Simulation summary

At the DFT-HSE06 level, substitutional Ag on the Pt site in YPt₂Cu in P4/mmm (site fraction 1/16) (remark: doubtful) shows a substitution energy of 2.04 eV.
According to DFT-PBEsol, substitutional As on the Si site (site 1 of 2) in ordered MoCoGe₀.₂₅Si₀.₇₅ in C2 (site fraction 1/9) has a substitution energy of 2.08 eV.